Calculated properties

| compound | space group | functional | lowest ω_opt(Γ) (< 0 if imaginary) [cm-1] | Tr(κL)/3 at room temperature [W m⁻¹ K⁻¹] | phonon thermal conductivity perpendicular to the c-axis at room temperature [W m⁻¹ K⁻¹] | phonon thermal conductivity along the c-axis at room temperature [W m⁻¹ K⁻¹] | κl,avg (300 K, no isotope scattering) [W m⁻¹ K⁻¹] |
|---|---|---|---|---|---|---|---|
| Cd2HgZn2S5 | R3m | PET-OMAD-S+D3(BJ) (machine-learned potential) | 23.94 | 2.196 | 2.927 | 0.733 | 2.265 |